compound  space group  case  method  remark  result
SnSSe  Cm, #8  (001)-plane biaxial strain: -0.8%  PBE+D3(BJ)  -  longest S–X distance (X = first-shell neighbor) 2.608 Å; strain component in the direction normal to (001) 0.790 %
ordered Ge$_{0.625}$Si$_{0.375}$  P3m1, #156  -  PET-OMat-S (machine-learned potential)  -  V/N 22.4 Å³ per atom
ordered NiGe$_{0.5}$Si$_{0.5}$  Pmm2, #25  uniaxially strained by +2.4% along [001]  PBEsol  doubtful  ΔE vs. the undeformed cell 5.607 meV/atom
GaBN$_{2}$  P3m1, #156  (0001)-plane biaxial strain: -0.8%  PBEsol  -  ΔE vs. the undeformed cell 1.981 meV/atom; mean in-plane normal stress in the tension-positive convention -4.408 GPa
TiMoGe2  P-6m2  +2.4% biaxial strain in the (0001) plane  optB88-vdW  -  electronic density of states near the Fermi level (within about 0.2 eV) 0.768 states/eV per atom; mean Fermi speed 3.209 10⁵ m/s; ΔE vs. the undeformed cell 5.839 meV/atom; mean in-plane normal stress in the tension-positive convention 2.213 GPa
RuNi$_{3}$CuAl$_{5}$ intermetallic  P4mm, #99  shear strain of +3.6% between the [100] and [001] directions  PBEsol  -  electronic density of states near the Fermi level (within about 0.2 eV) 0.328 states/eV per atom; ΔE vs. the undeformed cell 5.430 meV/atom; shear stress τ 4.027 GPa
lanthanum bismuth aluminum oxide LaBiAl$_{2}$O$_{6}$  P4/nbm, #125  -  r²SCAN  -  hole effective mass (harmonic mean over directions) 1.036 m_e
CoPdF4  Cmmm  -  PBE  doubtful: the run may have ended in a false, metastable or unconverged electronic or spin state  magnetization M 0.19 μ_B/atom